First-principles data

According to revPBE, hexagonal Ir₃PtAg₄ in P6̄m2 (remark: doubtful: it includes the strain energy of another functional's geometry) has a formation energy referenced to the P6̄m2 phases of IrAg and PtAg of 11.82 meV atom⁻¹.